Computed values

When GaN (P63mc) is measured, the defect level above the valence band is 169 meV, or 0.169 eV (for Ca, acceptor, ion-implanted, approximate). When Ca incorporated on the Ga sublattice (Ca_Ga) in wurtzite gallium nitride (lowest-energy configuration for each charge state) is calculated with HSEsol (remark: not checked against measurements), the ε(1-/0) − E_v is 0.47 eV, the rate of change with pressure of E_T − E_V for the (0/-1) level is 0 meV/GPa and the pressure coefficient of the (0/-1) transition level relative to the conduction band, as depth below the CBM is 37 meV/GPa.